Calculated properties

* ordered Nb0.25Ta0.75Si (Pmm2): PBEsol V/N 15.6 Å³ per atom
* SnZnO2 (P4/nmm): PBEsol+D3(BJ) calculated band-gap energy 1.22 eV
* PbSiCTe (R3m): rVV10 ΔHf 0.61 eV atom⁻¹
* Mg3Cu3S5Se (P3m1): PBEsol V/N 20.1 Å³ per atom
* ordered K0.5Li0.5Ta0.5Nb0.5Se3 (R3): SevenNet-0+D3(BJ) (machine-learned potential) (remark: without LO-TO splitting) ω_max(Γ) 278 cm⁻¹
* Mn5Si3 (P63/mcm), +2% strain along [11-20], no Poisson relaxation: PBEsol (remark: doubtful) E(ε) − E(0) 5.783 meV atom⁻¹
* AgBiSeTe (R3m), +2.4% biaxial strain in the (11-20) plane: rSCAN hole eff. mass (directional harmonic avg.) 0.308 m_0
* Pb3ZrTi2O9 (Pm): PBEsol (remark: doubtful) CBM effective mass 1.00 m_0
* ordered SnS1.5Se0.5 (P3m1): PET-OMAD-S+D3(BJ) (machine-learned potential) V/N 21.8 Å³ per atom
* ordered Hf0.5Ti0.5MoC2 (C2/m), uniaxially strained by -3% along [010]: r2SCAN unit-cell parameter a 10.48 Å, b lattice parameter 3.001 Å, c-axis length 5.473 Å, ρ_calc 9.133 g/cm^3, average distance from each atom to its closest neighbor 2.146 Å, min. C–1NN distance 2.119 Å
* wurtzite CdS (P63mc), +6.75% shear strain between [11-20] and [0001]: HSE06@PBE calculated band-gap energy 1.86 eV [measured: unstrained CdS (P63mc): band gap = 2.42 eV (bulk)]
* ScGa3O6 (Cm): PBE calculated minimum direct band gap 2.905 eV